According to hybrid DFT (HSE06), interstitial O near the interface of SiO<sub>2</sub> on the polar faces of GaN (0.2 Å into the GaN from interface 1, the Ga face, (0001), of GaN against SiO2, bonded to 2 Ga + 1 N at charge +2, bonded to 3 Ga at charge -2) (remark: one site in one model; this method missed its lab check; includes rebonding) has a position of the vertical +1 → 0 level above the top of the valence band of GaN of 1.93 eV, a reorganization energy in the final charge state, q = +1 → 0 of 1.42 eV and a mass-weighted displacement ΔQ between charge states +1 and 0 of 5.9 amu^½ Å.